With PET-OMAD-S (machine-learned potential), we obtain for the (11-20) face of MgS2 [R-3m, rhombohedral] (9.8 Å film) a surface formation energy of 0.65 J/m².

Calculations on the (10-10) face of Y2NO [R-3m, rhombohedral] (9.8 Å film) with DFT-r2SCAN yield a surface formation energy of 1.86 J/m².

Calculations on the (100) surface of CaYSe2F [P4/nmm] (7.9 Å film) with DFT-HSE06 (remark: doubtful: it includes the strain energy of another functional's geometry) yield a surface formation energy of 0.60 J/m².

With DFT-PBEsol, we obtain for the (10-10) face of Sc2HfB6 [P6/mmm, hexagonal] (9.4 Å film) a surface formation energy of 3.35 J/m².

Calculations on the (10-10) surface of Co2Ni2Cu [P-3m1] (6.4 Å film) with optPBE-vdW (remark: doubtful: it includes the strain energy of another functional's geometry) yield a surface formation energy of 2.46 J/m².

Calculations on the (010) face of Co2Pt6Ni [Fmmm, orthorhombic] (16.8 Å film) with DFT-r2SCAN yield a surface formation energy of 1.68 J/m².

Calculations on the (110) face of CoNi3 [P4/mmm, tetragonal] (5.2 Å film) with vdW-DF2 (remark: doubtful: it includes the strain energy of another functional's geometry) yield a surface formation energy of 2.03 J/m².

Calculations on the (100) surface of NiCu3 [I4/mmm] (7.1 Å film) with r²SCAN+rVV10 (remark: doubtful: it includes the strain energy of another functional's geometry) yield a surface formation energy of 2.28 J/m².

With vdW-DF-C09, we obtain for the (110) face of La4Pd2Sn5 [C2/m, monoclinic] (4.3 Å film) (remark: doubtful: it includes the strain energy of another functional's geometry) a surface formation energy of 1.32 J/m².

Calculations on the (010) face of MgSnPAs [Cc, monoclinic] (8.5 Å film) with DFT-r2SCAN yield a surface formation energy of 0.71 J/m².

With DFT-HSE06, we obtain for the (11-20) face of SrNiCu2 [R-3m, rhombohedral] (6.2 Å film) (remark: doubtful: it includes the strain energy of another functional's geometry) a surface formation energy of 1.03 J/m².

With optB86b-vdW, we obtain for the (110) face of inverse Heusler Fe2CoAl (9.9 Å film) (remark: doubtful: it includes the strain energy of another functional's geometry) a surface formation energy of 2.61 J/m².

With PET-OMat-S (machine-learned potential), we obtain for the (101) surface of SmB2C2 [P4/mbm] (7.6 Å film) a surface formation energy of 1.83 J/m².

Calculations on the (001) face of Pb2SnS3 [Immm, orthorhombic] (6.2 Å film) with DFT-r2SCAN yield a surface formation energy of 0.57 J/m².

Calculations on the (110) surface of Ir2ZnAl [Fm-3m] (10.6 Å film) with HISS+SOC (remark: doubtful: it includes the strain energy of another functional's geometry) yield a surface formation energy of 2.52 J/m².

With WC, we obtain for the (100) face of Pd7GaAs2 [I4/mmm, tetragonal] (5.9 Å film) (remark: doubtful: it includes the strain energy of another functional's geometry) a surface formation energy of 1.37 J/m².

With DFT-PBEsol, we obtain for the (110) surface of La2NiSn4 [Amm2] (6.4 Å film) a surface formation energy of 0.92 J/m².

With r²SCAN+rVV10, we obtain for the (010) face of Ru4Ni [Immm, orthorhombic] (7.4 Å film) a surface formation energy of 3.49 J/m².

Calculations on the (11-20) face of TiBiSe2 [P-6m2, hexagonal] (3.5 Å film) with DFT-PBEsol yield a surface formation energy of 0.70 J/m².

With optB88-vdW, we obtain for the (110) face of CaZnSn [F-43m, cubic] (7.0 Å film) (remark: doubtful: it includes the strain energy of another functional's geometry) a surface formation energy of 0.87 J/m².

Calculations on the (100) surface of HfAg3 [P4/nmm] (4.8 Å film) with SG4 (remark: doubtful: it includes the strain energy of another functional's geometry) yield a surface formation energy of 1.54 J/m².

With r²SCAN+rVV10, we obtain for the (001) face of LaNiAu2 [Cmcm, orthorhombic] (3.7 Å film) a surface formation energy of 1.56 J/m².

Calculations on the (100) face of RuCo2Cu [I-4m2, tetragonal] (3.5 Å film) with DFT-HSE06 (remark: doubtful: it includes the strain energy of another functional's geometry) yield a surface formation energy of 2.06 J/m².

With BEEF-vdW, we obtain for the (101) face of Ti5AlSb2 [I4/mcm, tetragonal] (11.5 Å film) (remark: doubtful: it includes the strain energy of another functional's geometry) a surface formation energy of 1.65 J/m².